First-principles data

C4H8CoO7 (space group P-1); HSE06 hybrid DFT; computed E_g (direct): 3.63 eV
CrTiVS4 (space group Cm); r2SCAN meta-GGA; energy offset ΔE to the next same-spin valence band: 0.26 eV